Calculated properties

Crystal, Case, Theory, Remark, Result
"AlN:Sn (P63mc, [Sn] = 1.3×10²¹ cm⁻³, 2.78% of Al sites)", "periodic array of neutral dopants, at the undoped r2SCAN lattice, no spin-orbit coupling", TASK on r2SCAN geometries, not checked against measurements; one dopant per cell can't show mixed charge states, number of mobile carriers per dopant in the bands of the host 0.00
4H-SiC (P63mc) with Zn on 2.78% of the C sites (1.3×10²¹ cm⁻³), "periodic array of neutral dopants, site beside 4 Si (hexagonal), at the undoped r2SCAN lattice, site symmetry 3m, no spin-orbit coupling", LAK on r2SCAN geometries, "not checked against measurements; another form is close in energy, and other methods may prefer it; one dopant per cell can't show mixed charge states", number of mobile carriers per dopant in the bands of the host 0.00
2H-WS2 (P63/mmc) with Si on 2.08% of the S sites (7.7×10²⁰ cm⁻³), "bulk layered crystal, periodic array of neutral dopants, at the undoped r2SCAN+rVV10 lattice, no spin-orbit coupling", LAK on r2SCAN+rVV10 geometries, not checked against measurements; one dopant per cell can't show mixed charge states, number of mobile carriers per dopant in the bands of the host 0.00
F-43m InAs containing 5.6×10²⁰ cm⁻³ of Ga_In defects (3.12% of In sites), "periodic array of neutral dopants, at the undoped r2SCAN+rVV10 lattice, no spin-orbit coupling", r²SCAN, not checked against measurements, number of mobile carriers per dopant in the bands of the host 0.00
In2O3 (space group Ia-3) with 4.17% of the O atoms replaced by Se (1.9×10²¹ cm⁻³), "periodic array of neutral dopants, at the undoped r2SCAN lattice, no spin-orbit coupling", TASK on r2SCAN geometries, not checked against measurements, number of mobile carriers per dopant in the bands of the host 0.00
MgZnO2 (Pmc21) with Hf on 12.5% of the Mg sites (2.6×10²¹ cm⁻³), "ordered alloy, periodic array of neutral dopants, at the undoped r2SCAN lattice, site symmetry m, no spin-orbit coupling", r²SCAN, not checked against measurements; the host is distorted throughout the cell; one dopant per cell can't show mixed charge states, number of mobile carriers per dopant in the bands of the host 0.00
"BAs:O (F-43m, [O] = 2.3×10²¹ cm⁻³, 6.25% of the As sublattice)", "periodic array of neutral dopants, at the undoped r2SCAN lattice, site symmetry mm2, no spin-orbit coupling", TASK on r2SCAN geometries, not checked against measurements; one dopant per cell can't show mixed charge states, number of mobile carriers per dopant in the bands of the host 0.00
cubic SrTiO3 (Pm-3m) containing 1.0×10²¹ cm⁻³ substitutional Si on Ti sites (6.25% site fraction), "periodic array of neutral dopants, at the undoped r2SCAN lattice, no spin-orbit coupling", r²SCAN, not checked against measurements, number of mobile carriers per dopant in the bands of the host 0.00
yttrium-doped R3m InGaZnO4 with a dopant concentration of 1.4×10²¹ cm⁻³ (11.1% of the gallium sites), "crystal with Ga and Zn in separate layers, periodic array of neutral dopants, at the undoped r2SCAN lattice, no spin-orbit coupling", r²SCAN, not checked against measurements, number of mobile carriers per dopant in the bands of the host 0.00
hexagonal 2H-WS2 (P63/mmc) with S sites 1% occupied by Se (3.7×10²⁰ dopants/cm³), "bulk layered crystal, periodic array of neutral dopants, at the undoped r2SCAN+rVV10 lattice, no spin-orbit coupling", TASK on r2SCAN+rVV10 geometries, not checked against measurements, number of mobile carriers per dopant in the bands of the host 0.00
"indium-doped α-Ga2O3 (R-3c), 6.25% Ga-site substitution, 2.6×10²¹ cm⁻³", "periodic array of neutral dopants, at the undoped r2SCAN lattice, no spin-orbit coupling", TASK on r2SCAN geometries, not checked against measurements, number of mobile carriers per dopant in the bands of the host 0.00
AlP (F-43m) with O on 1.56% of the P sites (3.8×10²⁰ cm⁻³), "periodic array of neutral dopants, at the undoped r2SCAN lattice, site symmetry 3m, no spin-orbit coupling", r²SCAN, not checked against measurements; one dopant per cell can't show mixed charge states, number of mobile carriers per dopant in the bands of the host 0.00
"InAlP2:Ge (P-4m2, [Ge] = 6.8×10²⁰ cm⁻³, 6.25% of In sites)", "ordered alloy, periodic array of neutral dopants, at the undoped r2SCAN lattice, no spin-orbit coupling", r²SCAN, not checked against measurements; one dopant per cell can't show mixed charge states, number of mobile carriers per dopant in the bands of the host 0.00
Zn2SnO4 (P4122) with 25% Mo substitution for Sn (3.1×10²¹ cm⁻³), "periodic array of neutral dopants, at the undoped r2SCAN lattice, no spin-orbit coupling", r²SCAN, not checked against measurements; one dopant per cell can't show mixed charge states, number of mobile carriers per dopant in the bands of the host 0.00
"F-substituted 2H-WS2 (P63/mmc, 6.25% of the S sublattice, 2.3×10²¹ dopants/cm³)", "bulk layered crystal, periodic array of neutral dopants, at the undoped r2SCAN+rVV10 lattice, site symmetry m, no spin-orbit coupling", LAK on r2SCAN+rVV10 geometries, "not checked against measurements; another form is close in energy, and other methods may prefer it; one dopant per cell can't show mixed charge states", number of mobile carriers per dopant in the bands of the host 0.00
"zirconium-doped rutile GeO2 (P42/mnm), 4.17% Ge-site substitution, 1.5×10²¹ cm⁻³", "periodic array of neutral dopants, at the undoped r2SCAN lattice, no spin-orbit coupling", HSE06 on r2SCAN geometries, not checked against measurements, number of mobile carriers per dopant in the bands of the host 0.00; calculated undoped band-gap energy Eg0 3.720 eV; calculated E_LUMO − E_HOMO of the doped cell over the sampled k-points 3.956 eV
2H-MoTe2 (P63/mmc) with W on 4.17% of the Mo sites (5.4×10²⁰ cm⁻³), "bulk layered crystal, periodic array of neutral dopants, at the undoped r2SCAN+rVV10 lattice, no spin-orbit coupling", LAK on r2SCAN+rVV10 geometries, not checked against measurements, number of mobile carriers per dopant in the bands of the host 0.00
heavily C-doped AlN (P6₃mc) at a doping level of 6.7×10²⁰ cm⁻³ (1.39% of Al replaced), "periodic array of neutral dopants, at the undoped r2SCAN lattice, site symmetry m, no spin-orbit coupling", r²SCAN, "not checked against measurements; another form is close in energy, and other methods may prefer it; one dopant per cell can't show mixed charge states", number of mobile carriers per dopant in the bands of the host 0.00
F-43m InP containing 6.1×10²⁰ cm⁻³ of N_P defects (3.12% of P sites), "periodic array of neutral dopants, at the undoped r2SCAN+rVV10 lattice, no spin-orbit coupling", HSE06 on r2SCAN geometries, not checked against measurements, number of mobile carriers per dopant in the bands of the host 0.00; calculated undoped band-gap energy Eg0 1.397 eV; calculated E_LUMO − E_HOMO of the doped cell over the sampled k-points 1.043 eV
lead-doped R3m InGaZnO4 with a dopant concentration of 1.4×10²¹ cm⁻³ (11.1% of the zinc sites), "crystal with Ga and Zn in separate layers, periodic array of neutral dopants, at the undoped r2SCAN lattice, no spin-orbit coupling", TASK on r2SCAN geometries, not checked against measurements; one dopant per cell can't show mixed charge states, number of mobile carriers per dopant in the bands of the host 0.00
cubic SrTiO3 (Pm-3m) with Ge/(Ge+Ti) = 3.7% (6.2×10²⁰ cm⁻³), "periodic array of neutral dopants, at the undoped r2SCAN lattice, no spin-orbit coupling", r²SCAN, not checked against measurements, number of mobile carriers per dopant in the bands of the host 0.00
"MgZnO2(Pmc21):W_Mg 12.5%, 2.6×10²¹ cm⁻³", "ordered alloy, periodic array of neutral dopants, at the undoped r2SCAN lattice, no spin-orbit coupling", HSE06 on r2SCAN geometries, not checked against measurements; the host is distorted throughout the cell; one dopant per cell can't show mixed charge states, number of mobile carriers per dopant in the bands of the host 0.00
heavily Sn-doped GaN (P6₃mc) at a doping level of 6.1×10²⁰ cm⁻³ (1.39% of N replaced), "periodic array of neutral dopants, at the undoped r2SCAN lattice, no spin-orbit coupling", r²SCAN, not checked against measurements; one dopant per cell can't show mixed charge states, number of mobile carriers per dopant in the bands of the host 0.00
selenium-doped R3m InGaZnO4 with a dopant concentration of 1.4×10²¹ cm⁻³ (11.1% of the gallium sites), "crystal with Ga and Zn in separate layers, periodic array of neutral dopants, at the undoped r2SCAN lattice, site symmetry m, no spin-orbit coupling", TASK on r2SCAN geometries, "not checked against measurements; another form is close in energy, and other methods may prefer it; one dopant per cell can't show mixed charge states", number of mobile carriers per dopant in the bands of the host 0.00